Simulation summary

We ran r2SCAN-L on Ir₃Pt₅ (P4/mmm) (remark: doubtful) and found that its density of states within about 0.2 eV of the Fermi energy is 1.690 states/eV per atom.
When MgCd₅SeTe₅ (P3m1) (at the lattice parameters of MgZn₅SeTe₅) is calculated with HSE, the calculated direct band gap is 1.937 eV.